Simulation summary

Compound & Symmetry & System & Method & Remark & Result \\
\hline
the aqueous cleavage of the In-O bond of In(OH)2(H2O)-OSi(OH)3 (a cluster model of a silicate of In) by H3PO4 & - & 3 further explicit waters, etchant at 1 mol/L, a path on which the metal first binds the new group & r2SCAN-D4/SMD//B3LYP-D4 & this method missed its lab check; includes the metal's uptake of water; the metal may hold too few waters; forms with a further bridge, which can be much lower, were left out & Gibbs free energy of the reactant complex relative to the separated reactants at 25 °C -75.8 kJ/mol; free energy of the In–O bond-forming transition state TS1 relative to the isolated reactants at 25 °C -57.2 kJ/mol; Gibbs energy change at 25 °C from the separated reactants to the first intermediate (bond uncleaved, metal bearing a new group other than water) -103.2 kJ/mol; G(TS2, 2 H transfers) − G(separated reactants) at 25 °C -84.9 kJ/mol; Gibbs free energy of the second intermediate (bond intact, new non-water ligand on the metal) relative to the separated reactants at 25 °C -90.7 kJ/mol; G_rel of the 3rd TS (In-O bond-breaking step, T = 25 °C, zero at isolated reactants) -55.6 kJ/mol \\
zinc-blende ZnS & F-43m & Al migration by the vacancy mechanism, path: the lowest for long-range travel, on Zn's site, paired with a vacancy of Zn, charge -1 & HSE06 hybrid DFT & not checked against measurements & activation barrier for hopping 1.55 eV; ΔVm (> 0 if the migration barrier rises under compression) -5.7 Å3; strain derivative of the migration barrier for biaxial strain in the (001) plane (tensile positive), minimum over orientations -23 meV/%; highest slope of migration energy vs. tensile biaxial strain in the (001) plane among hop orientations 112 meV/%; min. dE_m/dε over orientations (uniaxial stress ∥ [110], tensile ε > 0) -13 meV/%; maximum strain derivative of the migration barrier over orientations, uniaxial stress along [110] (tensile strain positive) 65 meV/% \\
wurtzite-type ZnO containing 8.33 at.% substitutional sulfur on an anion basis & - & fully relaxed Zn48O44S4 supercell & HSE06 on r2SCAN+rVV10 geometries & this method missed its lab check & calculated band-gap energy (counting any defect levels) 2.5 eV \\
wurtzite ZnS with 8.33% Ca on the cation sublattice & - & no applied stress, one SQS realization with cell contents Zn44Ca4S48 & DFT-LDA & not checked against measurements & stiffened longitudinal acoustic velocity along c 5.44 km s⁻¹ \\
the gas-phase protolysis Pt(CH3)3Cp + HI → Pt(CH3)2CpI + CH4 & - & - & transition-state theory with Eckart tunneling on ωB97M-V//ωB97X-D3(BJ) & this method missed its lab check on rates & log₁₀[k∞(100 °C)/(cm³ molec⁻¹ s⁻¹)] -27.9; log₁₀[k∞(200 °C)/(cm³ molec⁻¹ s⁻¹)] -25.0; log₁₀[k∞(300 °C)/(cm³ molec⁻¹ s⁻¹)] -23.1; log₁₀[k∞(400 °C)/(cm³ molec⁻¹ s⁻¹)] -21.7 \\
fifth intermediate in the aqueous cleavage of the Si-O bond of Si(NH2)2(OH)-OSiH3 (a cluster model of silicon oxynitride) by H3PO4 with H3O⁺ & - & 3 further explicit waters, etchant at 1 mol/L, its parts already together, associative path; at this point: adduct & ωB97M-V/SMD//B3LYP-D4 & - & Wiberg bond order (WBO) of the silicon–oxygen bond to the leaving group 0.59; q_IAO(central Si) 1.80 e; partial charge on the leaving oxygen from intrinsic atomic orbital analysis -1.00 e \\
Ga-site vacancy close to the HfO2/GaN(0001) interface & - & d = 3.5 Å from interface 1 into GaN, (0001) Ga-face of GaN abutting HfO2, NN: 4 N & r2SCAN meta-GGA & one site in one model; a lower electronic state wasn't relaxed; the defect moves or rebonds away from this site; includes a wider rearrangement of the stack; the same calculation in HSE06 missed its lab check & defect effective U parameter centered on charge state +2 0.98 eV \\
hydroxylated α-quartz SiO2(10-10) with 7.6 vicinal silanols nm⁻² & - & etch step (*O)2Si(OH)2 + H2O(g) → (*O)Si(OH)3 + *OH (H2O breaking the Si-O back bond, with a neighbouring group of the surface as the proton's relay; once the site has reacted with 1 H2O), lateral cell size: 1.31 nm² & r2SCAN+rVV10 & charges from the smooth valence density & Bader charge QB (reacting Si, TS) 3.24 e \\
a 4-atom Mn cluster on Ru(0001), with a quarter layer of O in hcp hollows (2×2) & - & lowest form found, unreacted with the surface & DFT (PBEsol) & the same calculation in r2SCAN+rVV10 missed its lab check; a larger cell may hold a lower, longer shape; rests on an intact structure that is metastable against reacting with the surface & per-atom dissociation energy of the supported cluster into isolated adatoms 0.40 eV; energy required to detach a single atom from the cluster onto the bare surface as an isolated adatom 0.55 eV; average energy per atom needed to remove all atoms of the cluster from the surface to vacuum as free atoms 3.89 eV; E_2 + E_2 − EN (adsorbed clusters, N the total number of atoms) 0.70 eV \\
cadmium-doped zinc blende ZnS, 50 at.% on the cation sublattice & - & no applied stress, one SQS realization with cell contents Zn24Cd24S48 & DFT-LDA & not checked against measurements & unit-cell parameter a 5.522 Å \\
MgZnSe2 & P-4m2 & Ge on Zn's site, an ordered alloy & HSE06 hybrid DFT & a charge may not be stable; the host's gap may be too narrow & (2+/+) charge transition level above the VBM 1.26 eV; (2+/+) charge transition level below the CBM 1.68 eV; (+/0) charge transition level above the VBM 1.48 eV; (+/0) charge transition level below the CBM 1.46 eV \\
an O vacancy with added S near the interface of amorphous HfO2 on amorphous InGaZnO4 & - & 0.0 Å into the amorphous HfO2 from interface 1 & TASK & one site in one model; a metastable level in HSE06; the glass itself may hold the carrier; includes a wider rearrangement of the stack; the same calculation in HSE06 missed its lab check & (+4/+3) charge transition level above the VBM of amorphous InGaZnO4 1.89 eV; (+3/+2) charge transition level above the VBM of amorphous InGaZnO4 0.74 eV; (+2/+1) charge transition level above the VBM of amorphous InGaZnO4 1.93 eV \\
β-ZrF4 (100) surface & - & reaction Zr* + en(g) → Zr(en)* (en = ethylenediamine) at a top Zr atom (originally bonded to 6 F), in-plane supercell area: 1.54 nm2 & rev-vdW-DF2//r2SCAN+rVV10 & not checked against measurements & ligand-uptake reaction energy -2.45 eV \\
4H-SiC & - & Si_C-C_Si, 4H polytype, charge +1, spin 1/2, on the hexagonal site of C and the quasi-cubic site of Si, about Cs symmetry, nucleus: Si with 3 C at 1.86 to 1.87 Å and 1 Si at 2.21 Å, 2.21 Å from the atom with the most spin & HSE06 hybrid DFT & - & net unpaired spin inside the atomic Voronoi polyhedron 0.002 electrons; s-orbital spin population in the atom's PAW sphere -0.001 electrons; l = 1 component of the spin population in the atom's PAW sphere -0.003 electrons; d contribution to the site's PAW-sphere spin magnetisation 0.003 electrons \\
molybdenum nitride MoN & Pnma & point defect Pd_N & r2SCAN meta-GGA & not checked against measurements; the perfect host can distort, which makes this less sure & Pd impurity formation energy, referenced to bulk Pd and N2 6.14 eV \\
TiN(111), with a full layer of NH in the places of the next N & - & reacted O3 (split into HO2 (with H from the slab, on Ti) and O (on Ti)), coverage 1.08 per nm² & r2SCAN on r2SCAN+rVV10 geometries & an idealized termination; other products may be lower & electron work function (EWF) with adsorbate 4.93 eV \\
m-ZrO2 & - & Ta_Zr-La_Zr, charge -1, spin 1/2, about C1 symmetry, nucleus: O with 1 Zr at 2.02 Å, 1 Ta at 2.03 Å and 1 La at 2.41 Å, 2.03 Å from the atom with the most spin & HSE06 hybrid DFT & - & ¹⁷O principal hyperfine coupling constant (smallest in magnitude) -0.05 MHz; ¹⁷O HFC principal value Aii (second largest in magnitude) 7.44 MHz; oxygen-17 hyperfine interaction tensor eigenvalue farthest from zero 8.42 MHz; core spin-polarisation contribution to A_iso(¹⁷O) 0.01 MHz \\
ordered Hf0.5Zr0.5O2 & Pc & F_O-Al_Hf, polar orthorhombic phase, Hf and Zr in alternate (001) planes, charge -1, spin 1/2, on the O site with 2 Hf and 1 Zr at a mean 2.11 Å, about C1 symmetry, nucleus: O with 2 Zr at 2.13 to 2.18 Å and 2 Hf at 2.13 to 2.29 Å, 2.18 Å from the atom with the most spin & r2SCAN on HSE06 geometries & in a test radical the isotropic part was over 25% off the all-electron value & isotropic ¹⁷O hyperfine constant A_iso -12.9 MHz; uniaxial hyperfine constant b of the oxygen-17 nucleus (A∥ = a + 2b) -5.46 MHz \\
the reaction Ni(EtCp)2* → Ni(cyclo[C(CHCH3)CHCHCHCH])(EtCp)* + H* on Al/Ni-terminated NiAl(110) precovered with 1.8 CH3CH(CH2)CH3 per nm² & - & 1.64 nm² cell & harmonic transition-state theory on optB88-vdW//rev-vdW-DF2 & the same calculation in rev-vdW-DF2 missed its lab check on clean surfaces' barriers; any barrier to entering the layer is left out; may be too fast, as any rise to the separated fragments isn't counted & log₁₀ of the reaction probability per gas-surface collision at 300 °C, without blocking by the layer -0.2 \\
a bilayer of SnSSe (Se-Sn-S from the bottom) on ZrSe2 in AbC CaB stacking & - & sites lettered from the bottom, anions in capitals, strained to a common lattice & optB86b-vdW & not checked against measurements & change in electrostatic potential from the bottom vacuum to the top vacuum -199.7 mV \\
zirconium silicide ZrSi2 & Cmcm & Cu diffusion via vacancies, replacing Zr, paired with a vacancy on the Zr sublattice, axis lengths c < a < b, element-rich limits from the pure elements or spontaneous vacancy formation, ignoring other compounds & RPBE on r2SCAN geometries & the same calculation in r2SCAN missed its lab check; diffusion in real samples may be far faster & activation energy of diffusion with equilibrium vacancies, Zr-rich 6.19 eV; activation energy of diffusion with equilibrium vacancies, Si-rich 4.53 eV \\
HCOOH* decomposition to HCOO* and H* on the (111) face of rhodium carrying 1.3 acetylacetonate groups per square nanometer & - & 1.57 nm² cell, acac: acetylacetonate & RPBE//rev-vdW-DF2 & any barrier to entering the layer is left out & apparent activation energy relative to the gas-phase reactant 0.38 eV \\
stack of 6 MoS2 monolayers in AbA BcB CaC BcB CaC BcB order & - & sites labeled bottom to top, uppercase for anions and lowercase for cations & HSE06 on r2SCAN+rVV10 geometries & not checked against measurements & wavefunction weight on layer 5 from the bottom at the conduction band edge Ec 0.00 %; wavefunction weight on layer 6 from the bottom at the conduction band edge Ec 0.00 % \\
reaction SiCH3* → CH3* + Si* on Si-terminated IrSi(011) (axes b < a < c) precovered with 12.7 Si per nm² & - & periodic surface cell of 1.57 square nanometres & rev-vdW-DF2 & - & breaking C-Si bond distance at the TS 2.19 Å; modulus of the imaginary harmonic frequency of the transition structure on a rigid slab 226 1/cm; transition-state net Bader charge of the adsorbate -0.14 e; ΔZPE‡ (forward) -0.06 eV \\